First-principles data

| crystal | symmetry | theory | remark | hole mass (harmonic mean over directions) [m_e] |
|---|---|---|---|---|
| PtTeF2 | P21/m | r2SCAN+rVV10 | - | 0.727 |
| MgAs4O8 | P-1 | OFR2 | doubtful | 1.525 |